First-principles data

| Crystal | Space group | Case | measured | Method | Remark | Result |
|---|---|---|---|---|---|---|
| Mg1 Sc2 Y1 Zn4 | R-3m | - | - | SCAN+rVV10 | doubtful: it includes the strain energy of another functional's geometry | heat of formation -0.38 eV atom⁻¹ |
| stannite Cu2ZnGeS4 | - | - | band gap = 2.25 eV (stannite, 300 K, direct) | r2SCAN0 | - | theoretical widest gap in the density of states around EF 2.565 eV; theoretical electronic gap between occupied and empty levels 2.565 eV |
| BaGa2B2O7 | R32 | - | - | mTASK | - | onset of the high-absorption region (α ≥ 10/μm) 7.816 eV; reflectivity at 589 nm 3.878 %; n(589 nm) 1.490; extinction coefficient κ (λ = 589 nm) 0.000; n(193 nm) 1.635; extinction coefficient κ (λ = 193 nm) 0.000 |
| As2 Cs4 Zn1 | R-3m | (11-20) slab, film thickness 15.4 Å | - | vdW-DF3-opt1 | - | E_vac − E_CBM 2.28 eV |
| edgarite (Nb3FeS6) | P6322 | In substituting for Fe, 1 in 4 | - | PET-OMat-S (machine-learned potential) | - | substitution energy E_sub -0.30 eV |
| Mg2 Sc1 Zn1 | I4/mmm | - | - | PBEsol | - | theoretical energy gap 0.00 eV |
| S2 Se1 Si1 Y4 | P2/m | neutral S vacancy (VS) (site 2 of 2), 32 atoms per supercell | - | r2SCAN-L | - | density of states N(E) averaged over approximately EF ± 0.4 eV 0.358 states/eV per atom |
| Cu1 O1 | I4/m | Ag incorporated on the Cu sublattice (AgCu), 1 of 16 replaced | - | TM | - | density of states N(E) averaged over approximately EF ± 0.4 eV 0.511 states/eV per atom |